Calculated properties

CaTiMnP₂ (I4̄m2, #119) by PBEsol+DMFT => largest paramagnetic-state d-shell local moment at long times 1.556 μB, largest instantaneous d-shell magnetic moment 2.438 μB, quasiparticle mass enhancement factor m*/mb 2.546
ordered Al₀.₅Ga₀.₅N (P3m1, #156), ordered, space group P3m1, 50% unlike pairs by DFT-LDA (remark: doubtful: it includes the strain energy of another functional's geometry) => E_rel (reference: P3m1 ordering, 25% unlike pairs) -0.113 meV per atom
α-copper indium diselenide, [001], [100] shear strain component = +1.8% by r²SCAN (remark: doubtful: the gap is so narrow that the bands may be crossed or inverted) => calculated smallest valence-to-conduction band gap at the same k-point 0.021 eV [observed: unstrained CuInSe2 (chalcopyrite, I-42d): band gap = 0.99 eV]
BaLa₂O₂ (I4/mmm, #139), +2% (110) biaxial strain by AM05 (remark: doubtful: it relaxed to a cell whose proportions differ from the given one's by over 8%) => volume per atom 32.8 Å³/atom
MoW3Te8 (Imm2) by rev-vdW-DF2 => volume per atom 25.4 Å³/atom
LaOs2 (Fd-3m), on the lattice of UOs2 by PBEsol+U => DOS within ~0.2 eV of EF 1.184 states/eV per atom
ferroelectric orthorhombic zirconium dioxide by r²SCAN => calculated energy gap 4.38 eV [observed: ZrO2 (phase not stated): band gap = 5.8 eV]
CdHf₂Mo (P4/mmm, #123) by GGA-PBEsol => lowest zone-center optical phonon frequency (negative if imaginary) 85.53 cm^-1
Ba₂ZnO₃ (Immm, #71), [100] axis strained uniaxially by +2% by HSE (remark: doubtful: two programs disagree under PBEsol) => distance from barium to the closest atom in its first coordination shell 2.671 angstrom
AgAlSiS₄ (C2, #5) by HSE => calculated smallest valence-to-conduction band gap at the same k-point 3.266 eV
CsRbK₂Ca₄Sb₄ (I4mm, #107) by HSE => calculated energy gap 2.08 eV
PdNiCuSb (Pmmm) by SevenNet-0 (machine-learned potential) => G_VRH 18.04 GPa, VRH Young's modulus 51.79 GPa, Poisson's ratio (Voigt–Reuss–Hill average) 0.435, polycrystalline P-wave velocity 4.020 km s⁻¹, speed of sound (shear waves, polycrystal) 1.359 km s⁻¹, Debye temperature from elastic constants 187.1 K
Sc₂Au₂Zn₃ (C2/m, #12), +1.2% (100) biaxial strain by GGA-PBEsol => DOS within ~0.2 eV of EF 0.499 states/eV per atom, strain energy per atom 1.940 meV per atom, mean in-plane stress (negative in compression) 1.659 GPa
lithium superoxide (LiO₂) (Pnnm, #58) by HSEsol => DOS within ~0.2 eV of EF 0.113 states/eV per atom
SnSeTe (P1, #1) by rev-vdW-DF2 => DOS within ~0.4 eV of EF 0.515 states/eV per atom
SrNiSb₂O₆ (R3, #146) by GGA-PBEsol => density 5.749 g/cm³, ⟨dNN⟩ 2.035 angstrom, unit cell dimension a 5.402 angstrom, lattice constant c 16.66 angstrom, average nearest-neighbor distance at the 6-coordinate Ni site 2.099 angstrom
MgCu₂TiTe₄ (Pmm2, #25) by CHGNet 0.3.0 (machine-learned potential) => volume per atom 29.3 Å³/atom
Co₂AgCu (P4mm, #99) by HISS => DOS within ~0.2 eV of EF 0.200 states/eV per atom, DOS spin polarization near EF -0.77 %, maximum site-projected spin moment 2.292 μB
Fe₇Pt₃PdNi₃ (P4mm, #99) by r²SCAN => speed of sound (shear waves, polycrystal) 2.635 km s⁻¹, Debye temperature from elastic constants 375.6 K
lithium nitrate (LiNO₃) (R3̄c, #167), [11̄00] axis strained uniaxially by +1% by SCAN (remark: doubtful) => harmonic mean of the directional hole effective masses 3.623 m₀
IrAuF₆ (R3̄, #148) by DFT-LDA => calculated energy gap 0.00 eV
ordered Hf₂.₅Zr₀.₅Rh₂ (P4/mmm, #123) by r²SCAN => volume per atom 18.1 Å³/atom
Co₄CuIn (F4̄3m, #216), noncoplanar tetrahedral spin state by GGA-PBEsol (remark: doubtful) => DOS within ~0.2 eV of EF 1.605 states/eV per atom
CdNbO₃ (R3̄, #148) by GGA-PBEsol => volume per atom 14.6 Å³/atom